| compound | space group | functional | formation enthalpy [eV per atom] |
|---|---|---|---|
| Cu₂Al₂Si₅Se₁₀ | C2 | r2SCAN+rVV10 | -0.53 |
| AgPN₂ | I4̄m2 | r2SCAN meta-GGA | -0.05 |
| LiAl₂V₃O₈ | R3̄m | r2SCAN meta-GGA | -2.85 |
| K2Au2TiTe4 | C222 | r2SCAN+rVV10 | -0.77 |
| Y12Bi3PdSe8 | C2/m | r2SCAN+rVV10 | -1.72 |
| LiUO₃Cl | Imma | r2SCAN+D4 | -2.84 |
| La3Bi5O12 | P21 | r2SCAN+U | -2.28 |
| ZnAl2GeN4 | I-42m | r2SCAN meta-GGA | -0.97 |
| Rb₃TlBi₄Se₈ | R3̄m | r2SCAN+rVV10 | -0.81 |
| 1T-IrTe₂ | - | r2SCAN+rVV10 | -0.31 |
| NaGaO₂ | Pna2₁ | r2SCAN meta-GGA | -2.06 |
| ilmenite-type LiAsO₃ | - | r2SCAN+rVV10 | -1.77 |
| CrSi2-type TaGe₂ | - | r2SCAN meta-GGA | -0.20 |
| K2Sc6Te9 | P-62m | DFT (PBEsol) | -1.25 |
| Ba4O3(O2) | R-3m | r2SCAN meta-GGA | -2.38 |
| LiZn5Ta5O17(SO4) | Cc | r2SCANh | -2.39 |
| GdCuO₂ | R3̄m | HSE06 hybrid DFT | -2.42 |
| Sm₄Re₃Al₅ | C222₁ | DFT (PBEsol) | -0.33 |
| Zn₂Zr₇N₁₀ | C2/m | r2SCAN meta-GGA | -1.53 |
| Zr₅Ge₃O₁₆ | I4̄ | r2SCAN meta-GGA | -3.02 |
| CoSn-type PtTl | - | r2SCAN meta-GGA | -0.17 |
| Ir₄B₅ | P6₃/mmc | r2SCAN meta-GGA | -0.17 |
| NbFeBeAl | F-43m | r2SCAN meta-GGA | -0.20 |
| Li₂CuVS₄ | I4̄2m | r2SCAN meta-GGA | -1.03 |